orthorhombic WErB2 (space group Pnma)
functional: GGA-PBE
shear elastic modulus: 127.4 GPa
Young's modulus: 314 GPa

orthorhombic In2NiTb (space group Cmcm)
functional: GGA-PBE
shear elastic modulus: 39.1 GPa
Young's modulus: 101 GPa

Hf5Ga3 (space group P63/mcm)
functional: r²SCAN
shear elastic modulus: 80 GPa
Young's modulus: 198 GPa

trigonal AuBiS2 (space group P3121)
functional: r²SCAN+rVV10
shear elastic modulus: 14.4 GPa
Young's modulus: 37.5 GPa

Cs2AgVS4 (space group Fddd)
functional: r²SCAN+rVV10
shear elastic modulus: 7 GPa
Young's modulus: 19 GPa

zircon-type scandium orthovanadate
functional: r²SCAN
shear elastic modulus: 47 GPa
Young's modulus: 129 GPa

W2Ru5SnB2 (space group P4/mbm)
functional: GGA-PBE
shear elastic modulus: 146 GPa
Young's modulus: 373 GPa

tetragonal MnMg3Se4 (space group P-4m2)
functional: r²SCAN+rVV10
shear elastic modulus: 16 GPa
Young's modulus: 45 GPa

A-site-ordered perovskite Mn4Cu3CaO12
functional: r²SCAN+U
shear elastic modulus: 132 GPa
Young's modulus: 330 GPa

rhombohedral V2CO (space group R-3m)
functional: GGA-PBE
shear elastic modulus: 112 GPa
Young's modulus: 293 GPa

orthorhombic Ag3Mg3EuBa2 (space group Amm2)
functional: GGA-PBE
shear elastic modulus: 12 GPa
Young's modulus: 31 GPa

cubic IrCr6Si (space group Pm-3)
functional: GGA-PBE
shear elastic modulus: 144 GPa
Young's modulus: 365 GPa

orthorhombic AlCo2Si2 (space group Cmcm)
functional: r²SCAN
shear elastic modulus: 112 GPa
Young's modulus: 281 GPa

MgVH4 (space group R-3m)
functional: GGA-PBE
shear elastic modulus: 60 GPa
Young's modulus: 147 GPa

tetragonal Ta2La3N6 (space group I4/mmm)
functional: GGA-PBE
shear elastic modulus: 82.6 GPa
Young's modulus: 212 GPa

monoclinic ordered Hf0.5Ti0.5O2 (space group P21)
functional: r²SCAN
shear elastic modulus: 106 GPa
Young's modulus: 271 GPa

α-WB (space group I41/amd)
functional: r²SCAN
shear elastic modulus: 221 GPa
Young's modulus: 550 GPa
lab value: WB (β, orthorhombic Bf CrB-type, Cmcm): Young's modulus 608 GPa

Ni2Ge (space group P-62m)
functional: r²SCAN
shear elastic modulus: 58.8 GPa
Young's modulus: 159 GPa

tetragonal Sc4CSb2 (space group I4/mmm), no spin
functional: r²SCAN
shear elastic modulus: 48 GPa
Young's modulus: 121 GPa

hexagonal Au2Ba (space group P6/mmm)
functional: r²SCAN
shear elastic modulus: 18 GPa
Young's modulus: 49 GPa

hexagonal SrC6 (space group P63/mmc)
functional: r²SCAN
shear elastic modulus: 96 GPa
Young's modulus: 235 GPa

rhombohedral Be2LuLi2As3 (space group R-3m)
functional: r²SCAN+rVV10
shear elastic modulus: 54.1 GPa
Young's modulus: 130 GPa

orthorhombic Au2NaRbO4 (space group Cmmm)
functional: r²SCAN+rVV10
shear elastic modulus: 24 GPa
Young's modulus: 60 GPa

Pd5Bi (space group Cmme)
functional: r²SCAN
shear elastic modulus: 36 GPa
Young's modulus: 100 GPa